Calculated properties

compound  symmetry  functional  result
Ta5Mo3  P4/mmm  EAM (force field)  elastic modulus C44 94.23 GPa; Poisson's ratio from the Hill-averaged bulk and shear moduli 0.329; longitudinal wave velocity of the polycrystalline aggregate 4.675 km s⁻¹; polycrystalline transverse sound velocity 2.361 km s⁻¹; ΘD (elastic) 306.3 K
LaRuFeP2  I-4m2  MACE-MPA-0 (machine-learned potential)  elastic modulus C44 28.53 GPa; Poisson's ratio from the Hill-averaged bulk and shear moduli 0.327; longitudinal wave velocity of the polycrystalline aggregate 4.950 km s⁻¹; polycrystalline transverse sound velocity 2.508 km s⁻¹; ΘD (elastic) 327.2 K
Ca2Pd3Sb  P6_3/mmc, hexagonal  PET-OMat-S (machine-learned potential)  elastic modulus C44 21.85 GPa; Poisson's ratio from the Hill-averaged bulk and shear moduli 0.322; longitudinal wave velocity of the polycrystalline aggregate 4.185 km s⁻¹; polycrystalline transverse sound velocity 2.142 km s⁻¹; ΘD (elastic) 260.5 K
La5NS4  I4/mmm, tetragonal  PET-OMat-S (machine-learned potential)  elastic modulus C44 24.59 GPa; Poisson's ratio from the Hill-averaged bulk and shear moduli 0.278; longitudinal wave velocity of the polycrystalline aggregate 4.796 km s⁻¹; polycrystalline transverse sound velocity 2.662 km s⁻¹; ΘD (elastic) 305.1 K
HfTiN2  P-3m1, trigonal  PET-MAD-S 1.6 (machine-learned potential)  elastic modulus C44 184.1 GPa; Poisson's ratio from the Hill-averaged bulk and shear moduli 0.254; longitudinal wave velocity of the polycrystalline aggregate 6.580 km s⁻¹; polycrystalline transverse sound velocity 3.778 km s⁻¹; ΘD (elastic) 568.8 K
LaRhPdSi2  I-4m2  SevenNet-l3i5 (machine-learned potential)  elastic modulus C44 43.53 GPa; Poisson's ratio from the Hill-averaged bulk and shear moduli 0.360; longitudinal wave velocity of the polycrystalline aggregate 4.864 km s⁻¹; polycrystalline transverse sound velocity 2.277 km s⁻¹; ΘD (elastic) 290.7 K
Pb2CdSnTe4  R3m, rhombohedral  DFT (PBEsol)  elastic modulus C44 23.02 GPa; Poisson's ratio from the Hill-averaged bulk and shear moduli 0.323; longitudinal wave velocity of the polycrystalline aggregate 3.098 km s⁻¹; polycrystalline transverse sound velocity 1.586 km s⁻¹; ΘD (elastic) 168.2 K
MgAg2SnSe4  I-42m, tetragonal  MACE-MPA-0 (machine-learned potential)  elastic modulus C44 16.31 GPa; Poisson's ratio from the Hill-averaged bulk and shear moduli 0.373